theta-Al2O3, oxygen-site nitrogen adjacent to an interstitial hydrogen atom, most stable geometry for each charge state | HSE06 hybrid DFT (remark: the pair may not be bound; its two charges lie on unlike sites or axes; not checked against measurements) | ε(2-/0) − Ev: 5.80 eV | pressure dependence of the (0/-2) level above EV, d(ET − EV)/dP: 19 meV/GPa | pressure coefficient of EC − ε(0/-2): 26 meV/GPa